Computed values

Q: What does LDA give for h-GaTe?
A: The density of states within about 0.2 eV of the Fermi energy is 0.018 states/eV per atom, the GH is 17.24 GPa, the modulus of elasticity (Hill average) is 42.90 GPa, the elastic constant C11 is 80.63 GPa, the elastic constant C12 is 21.93 GPa and the elastic constant C13 is 10.34 GPa.

Task: estimate the PBE result for TiWN2 (P-3m1) (at 15 GPa).
Answer: density of states within about 0.2 eV of the Fermi energy 0.198 states/eV per atom